Calculated properties

We ran r²SCAN on the (001) facet of Li2 O10 Sr2 Ta3 (I4/mmm, tetragonal) and found that its work function is 1.81 eV.
When the (0001) facet of Ba1 Cu1 Pt1 (P6<sub>3</sub>/mmc, hexagonal) is calculated with r²SCAN, the work function is 1.71 eV.
When the (100) facet of CsCl-type IrGa (Pm-3m, cubic) is calculated with GGA-PBE, the work function is 4.29 eV.
When the (101) facet of Ba1 Ge1 Ni1 (Pnma, orthorhombic) (without spin polarization) is calculated with r²SCAN, the work function is 1.88 eV.
We ran r²SCAN on the (001) surface of PrTiGe (P4/nmm) and found that its work function is 2.53 eV.
When the (311) facet of Re1 Sc3 (Fm-3m, cubic) is calculated with GGA-PBE, the work function is 3.05 eV.
When the (111) facet of Pa3 Th1 (Pm-3m, cubic) is calculated with GGA-PBE, the work function is 3.23 eV.
When the (331) surface of PtIn2 (Fm-3m) is calculated with GGA-PBE, the work function is 4.20 eV.
When the (112) facet of Al1 La2 Ru2 (Immm, orthorhombic) is calculated with r²SCAN, the work function is 3.10 eV.
When the (11-20) facet of Po2 Ra3 S3 Sc1 (P6<sub>3</sub>/mcm, hexagonal) is calculated with r2SCAN+rVV10, the work function is 1.86 eV.
We ran GGA-PBE on the (010) facet of Ba4 Cs1 Pt5 (Cmcm, orthorhombic) and found that its work function is 1.29 eV.
When the (001) facet of Be1 Bi1 Hf1 (P4/nmm, tetragonal) is calculated with r2SCAN+rVV10, the work function is 4.16 eV.
When the (100) surface of BaRuGe3 (I4mm) is calculated with r²SCAN, the work function is 3.43 eV.
When the (11-2) facet of Ba1 Pd1 Tl1 (C2/m, monoclinic) is calculated with r²SCAN, the work function is 2.85 eV.
When the (0001) facet of Ac4 As2 K1 Te3 (R-3m, rhombohedral) is calculated with r²SCAN, the work function is 1.24 eV.
We ran r²SCAN on the (001) facet of Ba1 Mg1 Pt1 (P4/nmm, tetragonal) and found that its work function is 2.22 eV.
We ran r²SCAN on the (0001) facet of Al6 Au2 C5 V10 (R-3m, rhombohedral) and found that its work function is 4.80 eV.
When the (111) surface of LiScAu2 (Fm-3m) is calculated with r2SCAN+rVV10, the work function is 3.29 eV.
In the lab, Th (Fm-3m) shows a work function of 3.35 eV (polycrystal, thermionic). We ran r²SCAN on the (211) surface of Th (Im-3m) and found that its work function is 3.15 eV.
We ran r2SCAN+rVV10 on the (110) facet of Ca1 H2 Pd1 (P4/mmm, tetragonal) and found that its work function is 3.88 eV.
When the (11-20) surface of Li2Pt (P6/mmm) is calculated with GGA-PBE, the work function is 3.52 eV.
We ran r2SCAN+rVV10 on the (110) surface of inverse perovskite Ba3PbO (Pm-3m) and found that its work function is 1.84 eV.
We ran r²SCAN on the (210) facet of Cu1 Ra1 Si1 (P2<sub>1</sub>3, cubic) and found that its work function is 2.80 eV.
We ran r2SCAN+rVV10 on the (100) facet of Ce1 P1 (Fm-3m, cubic) and found that its work function is 3.39 eV.